Calculated properties

DFT (PBE) gives a (11-20)-oriented surface of PdNi [R-3m] (9.3 Å film) a density of states within about 0.2 eV of the Fermi level of 1.593 states/eV per atom, a spin polarisation near the Fermi level of -84.09 % and a largest spin moment on one atom of 0.906 μB. DFT (r2SCAN) gives a two-dimensional structure of GeGa2Te4 [R3m] (1 layer) a density of states within about 0.2 eV of the Fermi level of 0.209 states/eV per atom. DFT (PBEsol) predicts that bcc Au has a density of states within about 0.2 eV of the Fermi level of 0.281 states/eV per atom and a mean Fermi velocity of 14.09 10⁵ m/s. DFT (LDA) gives the (010) surface of Ti2Ni2GeSi [P21/m] (5.5 Å film) a density of states within about 0.2 eV of the Fermi level of 1.182 states/eV per atom. DFT (PBE) gives a (100)-oriented surface of ordered FeGe0.5Si0.5 [P21] (9.1 Å film) a density of states within about 0.2 eV of the Fermi level of 0.914 states/eV per atom, a spin polarisation near the Fermi level of -41.92 % and a largest spin moment on one atom of 2.020 μB. vdW-DF2 gives a (111)-oriented surface of AuCu3-type LaBi3 (5.8 Å film) a density of states within about 0.2 eV of the Fermi level of 1.041 states/eV per atom. DFT (PBEsol) predicts that the (111) surface of L12 Pd3Fe [Pm-3m] (11.0 Å film) (remark: doubtful) has a density of states within about 0.2 eV of the Fermi level of 1.009 states/eV per atom and a spin polarisation near the Fermi level of -40.11 %. DFT (LDA) gives a (100)-oriented surface of RuNiGe2 [P21] (4.8 Å film) a density of states within about 0.2 eV of the Fermi level of 0.449 states/eV per atom. PBE+D4 predicts that a (010)-oriented surface of MgCuAl2 [Cmcm] (13.8 Å film) (remark: doubtful) has a density of states within about 0.2 eV of the Fermi level of 0.372 states/eV per atom. DFT (LDA) gives a (100)-oriented surface of TiNbSi4 [Pmma] (7.1 Å film) a density of states within about 0.2 eV of the Fermi level of 0.455 states/eV per atom. DFT (PBE) predicts that NiAgIn4 [I422] has a density of states within about 0.2 eV of the Fermi level of 0.483 states/eV per atom. r2SCAN+rVV10 gives the (110) surface of TiTaSi4 [F222] (6.2 Å film) a density of states within about 0.2 eV of the Fermi level of 0.578 states/eV per atom. DFT (PBEsol) predicts that a (110)-oriented surface of AuIn4 [Ccce] (5.6 Å film) (remark: doubtful) has a density of states within about 0.2 eV of the Fermi level of 0.564 states/eV per atom. DFT (PBE) gives the (001) surface of Hf3S4 [C2/m] (16.9 Å film) a density of states within about 0.2 eV of the Fermi level of 0.474 states/eV per atom. RPBE gives SnSi3 [Pmma] a density of states within about 0.2 eV of the Fermi level of 0.148 states/eV per atom. DFT (LDA) predicts that a (110)-oriented surface of rocksalt LaTe (11.3 Å film) (remark: doubtful) has a density of states within about 0.2 eV of the Fermi level of 0.819 states/eV per atom. revPBE predicts that the (110) surface of PtNiGa2 [P4/mmm] (8.5 Å film) (remark: doubtful) has a density of states within about 0.2 eV of the Fermi level of 0.497 states/eV per atom. DFT (PBE) predicts that a (11-20)-oriented surface of MnFeTe2 [P-3m1] (8.3 Å film) (remark: doubtful) has a density of states within about 0.2 eV of the Fermi level of 1.000 states/eV per atom and a spin polarisation near the Fermi level of -29.40 %. DFT (PBE) gives the (010) surface of Ag2CuAl2 [Immm] (5.9 Å film) a density of states within about 0.2 eV of the Fermi level of 0.460 states/eV per atom. r2SCAN+rVV10 predicts that C40 NbSi2 [P6222] has a density of states within about 0.2 eV of the Fermi level of 0.327 states/eV per atom. DFT (PBE) predicts that TiMoN [I-4m2] has a density of states within about 0.2 eV of the Fermi level of 0.567 states/eV per atom. revPBE predicts that a (100)-oriented surface of rutile VO2 [P42/mnm] (11.5 Å film) has a density of states within about 0.2 eV of the Fermi level of 0.459 states/eV per atom, a spin polarisation near the Fermi level of 98.60 % and a largest spin moment on one atom of 0.957 μB. WC gives a (100)-oriented surface of WAs2 [C2/m] (16.0 Å film) a density of states within about 0.2 eV of the Fermi level of 0.582 states/eV per atom. DFT (PBEsol) gives a (11-20)-oriented film of NbN (about 7 Å thick, with V for the outermost Nb) (remark: doubtful) a density of states within about 0.2 eV of the Fermi level of 0.388 states/eV per atom and a largest spin moment on one atom of 0.951 μB.